Computed values

Al4 As1 B1 Sb4 in #44 was studied in optPBE-vdW (remark: doubtful: it includes the strain energy of another functional's geometry), where its formation energy from the elements equals 0.0 eV atom⁻¹.
Nb2 S4 Se2 W1 in #156 (biaxial ε∥ = +3%, (0001) plane) was studied in r2SCAN+D3(BJ), where its perpendicular strain ε⊥ along the (0001) normal equals -0.936 %.
Al6 Si5 in #167 (ε_[0001] = -1%, uniaxial) was studied in MN12-SX, where its theoretical Eg equals 1.1 eV.
Within BLYP+D3(BJ), Si2H2Cl4 in P21/c is found to have an atomic volume of 21 Å3/atom.